Computed values

TiCoGe in P-62m, +3.6% biaxial strain in the (0001) plane; BEEF-vdW (remark: doubtful: the cells may be in different spin or electronic states, so their differences needn't come from the stated change); density of states within about 0.2 eV of the Fermi energy: 0.741 states/eV per atom; spin polarization near the Fermi level: -7.39 %; maximum atom-resolved spin moment: 0.797 Bohr magnetons; mean in-plane normal stress in the tension-positive convention: 3.062 GPa
NiS2 in Pnnm, on the lattice of NiSe2; LDA; density of states within about 0.2 eV of the Fermi energy: 0.809 states/eV per atom
Ti2S3 in C2/m, on the lattice of Sc2S3; LDA; density of states within about 0.2 eV of the Fermi energy: 1.067 states/eV per atom; spin polarization near the Fermi level: 3.47 %; maximum atom-resolved spin moment: 0.172 Bohr magnetons
CsCl-type RhIn, +0.8% biaxial strain in the (110) plane; HISS; density of states within about 0.2 eV of the Fermi energy: 0.385 states/eV per atom; mean magnitude of the group velocity on the Fermi surface: 5.513 10⁵ m/s; strain energy per atom: 1.841 meV/atom; mean in-plane normal stress in the tension-positive convention: 2.002 GPa
Y3PdIn2 in P-3m1; GGA-PBEsol; density of states within about 0.2 eV of the Fermi energy: 0.807 states/eV per atom; polycrystalline shear modulus in the Voigt-Reuss-Hill approximation: 18.16 GPa; Young's modulus (Voigt–Reuss–Hill average): 50.38 GPa; stiffness matrix element C11: 105.1 GPa; stiffness matrix element C12: 66.85 GPa; stiffness matrix element C13: 50.90 GPa
RhCuTe4 in P2/m; GGA-PBEsol; density of states within about 0.2 eV of the Fermi energy: 0.444 states/eV per atom; polycrystalline shear modulus in the Voigt-Reuss-Hill approximation: 27.37 GPa; Young's modulus (Voigt–Reuss–Hill average): 68.89 GPa; Poisson's ratio (Hill): 0.259; speed of sound (longitudinal, polycrystalline): 3.261 km/s; shear sound speed (polycrystalline): 1.861 km/s
La2AgAuIn2Ga4 in C2, +1.6% biaxial strain in the (001) plane, other dimensions held; r²SCAN; density of states within about 0.2 eV of the Fermi energy: 0.292 states/eV per atom; strain energy per atom: 6.551 meV/atom; mean in-plane normal stress in the tension-positive convention: 2.754 GPa
Ga2Al2PBi3 in R3m; r²SCAN; density of states within about 0.2 eV of the Fermi energy: 0.072 states/eV per atom
CaAg2Sn in Fm-3m; LDA; density of states within about 0.2 eV of the Fermi energy: 0.247 states/eV per atom
MgSrCu2 in P63/mmc; HSE06; density of states within about 0.2 eV of the Fermi energy: 0.377 states/eV per atom
SrAg5 in F-43m, at 1.5 GPa; WC; density of states within about 0.2 eV of the Fermi energy: 0.486 states/eV per atom
Ru7Al in Fmm2; TPSS; density of states within about 0.2 eV of the Fermi energy: 0.943 states/eV per atom
TmBi2S4Br in P4/mmm; GGA-PBEsol; density of states within about 0.2 eV of the Fermi energy: 0.930 states/eV per atom; spin polarization near the Fermi level: -83.02 %; maximum atom-resolved spin moment: 1.552 Bohr magnetons
PdAuCoSn2 in P3m1; r²SCAN; density of states within about 0.2 eV of the Fermi energy: 0.481 states/eV per atom
NbCuAl in P4/nmm; HISS; density of states within about 0.2 eV of the Fermi energy: 0.401 states/eV per atom
AgIr7 in P4/mmm, -1.5% biaxial strain in the (110) plane, other dimensions held; HSE12s+SOC; density of states within about 0.2 eV of the Fermi energy: 0.651 states/eV per atom; strain energy per atom: 14.25 meV/atom; mean in-plane normal stress in the tension-positive convention: -11.25 GPa